ZrOSe [P4/nmm, tetragonal] by r²SCAN → hole effective mass mh* in the (001) plane 0.44 m_0, hole effective mass along [001] 1.0 m_0
C12H19NO3 [P1, triclinic] by r2SCAN+rVV10 → hole effective mass at 5° from the a axis 16 m_0
yttrium formate [R3m, rhombohedral] by r²SCAN → hole effective mass mh* in the (001) plane 34 m_0, hole effective mass along [001] 0.71 m_0
Na2AgSrF8 [P-1] by r²SCAN → b-axis hole effective mass 0.93 m_0, hole effective mass at 2° from the normal to the bc plane 21 m_0
Rb2BaCr2O8 [R-3m, rhombohedral] by r²SCAN → hole effective mass mh* in the (001) plane 3.1 m_0
Sr4MnF10 [I4/m] by r2SCAN+U → hole effective mass mh* in the (001) plane 26 m_0, hole effective mass along [001] 8.7 m_0
Ba4AsH5 [C2/m, monoclinic] by r2SCAN+rVV10 → b-axis hole effective mass 0.68 m_0, valence-band hole effective mass at an angle of 3° to the reciprocal axis c* 11 m_0
Zn3Al4Cr2O12 [C2/m, monoclinic] by r2SCAN+U → b-axis hole effective mass 2.9 m_0, effective hole mass 21° away from the [101] direction 19 m_0
Li2BaSiS4 [I-42m, tetragonal] by r²SCAN → hole effective mass mh* in the (001) plane 1.0 m_0, hole effective mass along [001] 1.2 m_0
SrGa2NpBr8 [P2/m, monoclinic] by r2SCAN+rVV10 → hole effective mass at 3 degrees from the crystallographic c direction 1.3 m_0, hole effective mass at 3° from the normal to the bc plane 4.6 m_0, b-axis hole effective mass 7.4 m_0
hydroboracite (CaMgB6O8(OH)6·3H2O) by r²SCAN → hole effective mass along [001] 2.8 m_0, b-axis hole effective mass 4.2 m_0, hole effective mass perpendicular to the bc plane 20 m_0
neodymium tungstate [C2/c, monoclinic] by r²SCAN → effective hole mass 4° away from the [101] direction 4.8 m_0, b-axis hole effective mass 5.3 m_0, effective hole mass 19° away from the [10−1] direction 13 m_0
KHSi2O5 [Pnma, orthorhombic] by r²SCAN → m*h,a 11 m_0, b-axis hole effective mass 19 m_0, hole effective mass along [001] 27 m_0
Cs4PoO5 [I4] by r²SCAN → hole effective mass mh* in the (001) plane 32 m_0
PbLa3O6 [R-3, rhombohedral] by r²SCAN → hole effective mass mh* in the (001) plane 7.6 m_0, hole effective mass along [001] 8.9 m_0
La2SnF8 [C2/m, monoclinic] by r²SCAN → b-axis hole effective mass 1.6 m_0, hole effective mass along [001] 36 m_0
Rb2MnVS4 [Fddd, orthorhombic] by r2SCAN+rVV10 → m*h,a 1.2 m_0, hole effective mass along [001] 7.3 m_0
USeI [Pmmn, orthorhombic] by r2SCAN+rVV10 → b-axis hole effective mass 45 m_0
Cs2Pu3RuO12 [C2/m, monoclinic] by r²SCAN → b-axis hole effective mass 1.9 m_0, valence-band hole effective mass at an angle of 22° to the reciprocal axis c* 5.6 m_0
BaSi7N10 [Pc, monoclinic] by r²SCAN → hole effective mass at 4° from the a axis 1.6 m_0, b-axis hole effective mass 2.2 m_0, valence-band hole effective mass at an angle of 4° to the reciprocal axis c* 19 m_0
ScPaTi2O8 [I-4, tetragonal] by r²SCAN → hole effective mass mh* in the (001) plane 1.8 m_0, hole effective mass along [001] 1.2 m_0
Cs3InCl4 [Cmcm, orthorhombic] by r2SCAN+rVV10 → m*h,a 0.69 m_0, b-axis hole effective mass 1.7 m_0, hole effective mass along [001] 7.0 m_0
ferric arsenate [I-4, tetragonal] by r2SCAN+U → hole effective mass mh* in the (001) plane 16 m_0
Sb2Se3 [R-3c] by r2SCAN+rVV10 → hole effective mass mh* in the (001) plane 0.12 m_0, hole effective mass along [001] 0.28 m_0